{"formula": "hcp Ru", "sg": "P63/mmc", "case": "(10-10) surface, 14.1 Å film", "expt.": "work function 4.6 eV (single crystal, (10-10) face, recommended from several methods)", "xc": "PW91", "vacuum work function [eV]": 4.94}
{"formula": "AlGaInP3", "sg": "No. 8", "xc": "WC", "remark": "doubtful", "electron band mass [m_e]": 0.36}
{"formula": "PdPtGeSi", "sg": "Pmn21", "case": "(100) surface, 7.1 Å film", "xc": "GGA-PBE", "remark": "doubtful: it includes the strain energy of another functional's geometry", "surface energy γ [J m⁻²]": 1.37}
{"formula": "HfS5SeSn2", "sg": "No. 8", "xc": "PET-OMAD-S+D3(BJ) (machine-learned potential)", "Voigt–Reuss–Hill shear modulus [GPa]": 25.98, "Hill-averaged Young's modulus [GPa]": 64.72, "polycrystalline Poisson's ratio ν (Hill average)": 0.246}
{"formula": "A15 Mo3Al", "sg": "Pm-3n", "case": "Hg substituting for Al, 1 in 8", "xc": "GGA-PBE", "remark": "doubtful: it includes the strain energy of another functional's geometry", "substitutional energy [eV]": 2.65}
{"formula": "(110)-oriented zinc blende CdO surface", "case": "9.0 Å thin film", "expt.": "CdO (Fm-3m): mean surface energy 0.5 J/m² (rough surface enthalpy from heat of dissolution of powder, heat of solution calorimetry)", "xc": "rSCAN", "remark": "doubtful: it includes the strain energy of another functional's geometry", "surface energy γ [J m⁻²]": 0.91}
{"formula": "CoGeNiSi", "sg": "No. 26", "xc": "GGA-PBEsol", "formation energy per atom [eV per atom]": -0.46}
{"formula": "Fe2CoPd", "sg": "P4/mmm", "xc": "PET-OMat-S (machine-learned potential)", "Voigt–Reuss–Hill shear modulus [GPa]": 58.60, "Hill-averaged Young's modulus [GPa]": 157.7, "c11 [GPa]": 229.1, "c12 [GPa]": 110.7, "c13 [GPa]": 158.5, "c33 [GPa]": 232.0}
{"formula": "CMoNTa", "sg": "No. 187", "case": "substitutional B impurity at the C site, with 12.5% boron", "xc": "r²SCAN", "lattice constant a [angstrom]": 2.948, "c-axis lattice parameter [angstrom]": 11.51, "average distance from the impurity site to the 6 nearest atoms [angstrom]": 2.261, "per-atom volume change ΔV/V0 [%]": 0.625}
{"formula": "(100)-oriented γ-N3Nb4 surface", "case": "10.9 Å thin film", "xc": "PET-OMAD-S (machine-learned potential)", "surface energy γ [J m⁻²]": 1.44}
{"formula": "(11-20)-oriented ordered Mg0.5Cd0.25Zn0.25O surface", "sg": "No. 156", "case": "5.0 Å thin film", "xc": "MACE-MPA-0+D3(BJ) (machine-learned potential)", "surface energy γ [J m⁻²]": 1.31}
{"formula": "PbSe5Sn4", "sg": "No. 139", "case": "substitutional As impurity at the Se site (next to 4 Pb and 2 Sn), with 4% arsenic", "xc": "r²SCAN", "computed HOMO-LUMO energy gap ΔEHL [eV]": 0.000}